{"compound": "TiTa₂W", "space_group": "Fm-3m", "method": "r2SCAN", "DOS(EF) [per eV per atom]": 1.10}
{"compound": "SrCa₂Fe₆As₆", "space_group": "C2/m", "method": "r2SCAN", "DOS(EF) [per eV per atom]": 0.10}
{"compound": "RuAgP", "space_group": "P4/nmm", "method": "r2SCAN", "DOS(EF) [per eV per atom]": 0.17}
{"compound": "Ag₆ZnGa₅", "space_group": "C2/m", "method": "r2SCAN", "DOS(EF) [per eV per atom]": 0.31}
{"compound": "Hf₃Au₄", "space_group": "I4/mmm", "method": "r2SCAN", "DOS(EF) [per eV per atom]": 0.35}
{"compound": "Y4NiPt3", "space_group": "Pm", "method": "r2SCAN", "DOS(EF) [per eV per atom]": 0.61}
{"compound": "Sr2Ni8P", "space_group": "Amm2", "method": "r2SCAN", "DOS(EF) [per eV per atom]": 0.65}
{"compound": "SrCa₂Mg₂In₂", "space_group": "R-3m", "method": "r2SCAN", "DOS(EF) [per eV per atom]": 0.25}